HSE06 hybrid DFT gives Hf2Ti2CN3 in Pmm2 a density of states within about 0.2 eV of the Fermi level of 0.293 states/eV per atom.
DFT (PBEsol) gives hexagonal Sc2HfZn6 in P6/mmm a density of states within about 0.2 eV of the Fermi level of 0.716 states/eV per atom, a shear modulus (Hill average) of 65.23 GPa, a Young's modulus (Hill average) of 160.3 GPa, an elastic constant C11 of 211.1 GPa, an elastic constant C12 of 50.16 GPa and an elastic constant C13 of 61.32 GPa.
HSE03+SOC predicts that hexagonal LaIrGe in P63/mmc has a density of states within about 0.2 eV of the Fermi level of 0.727 states/eV per atom.
r2SCAN+rVV10 predicts that tetragonal Pd3Cu in I4/mmm (remark: doubtful: the average over energy may be far from the value at the Fermi level itself, and can even change the other way) has a density of states within about 0.2 eV of the Fermi level of 1.284 states/eV per atom.
MS2 gives hexagonal TiZnGe in P-6m2 a density of states within about 0.2 eV of the Fermi level of 0.698 states/eV per atom and a mean Fermi velocity of 3.050 10⁵ m/s.
TASK gives rock-salt InP in Fm-3m (+1% biaxial strain in the (110) plane) a density of states within about 0.2 eV of the Fermi level of 0.468 states/eV per atom and a mean Fermi velocity of 6.790 10⁵ m/s.
rSCAN gives orthorhombic TiMoPtAl in Pmmm a density of states within about 0.2 eV of the Fermi level of 0.815 states/eV per atom and a mean Fermi velocity of 3.257 10⁵ m/s.
DFT-LDA predicts that orthorhombic Mg2PtAg in Cmmm (remark: doubtful) has a density of states within about 0.2 eV of the Fermi level of 0.313 states/eV per atom and a mean Fermi velocity of 8.994 10⁵ m/s.